Simulation summary

Crystal & Space group & Case & Theory & Remark & Energy of substitution [eV] \\
\hline
A15 Nb$_{3}$Rh & - & Mo-for-Rh substitution, 1 in every 8 substituted & r²SCAN & doubtful & 1.17 \\
Co2ZnGe & P4/mmm & Pd substituting for Co, 1 in 16 & r²SCAN & - & -1.09 \\
Ta$_{3}$Mn & Pm$\bar{3}$n & W-for-Ta substitution, 1 in every 24 substituted & HSE & doubtful: it includes the strain energy of another functional's geometry & -0.06 \\
In2GaP2Sb & I-4m2 & Cd substituting for In, 1 in 10 & HSE & doubtful: it includes the strain energy of another functional's geometry & 0.54 \\